1. single Cr adatom at a close-packed step of Pt(100): transition-state theory on PBEsol with r²SCAN+rVV10's prefactor (remark: the same calculation in r2SCAN+rVV10 missed its lab check on barriers; the prefactor is assumed, and may be tenfold off) rate per path of descending the step by exchange (25 °C) 7400 s⁻¹, rate per path of descending the step by exchange (100 °C) 440000 s⁻¹, rate per path of descending the step by exchange (250 °C) 4.7e+07 s⁻¹, rate per path of descending the step by exchange (400 °C) 6.3e+08 s⁻¹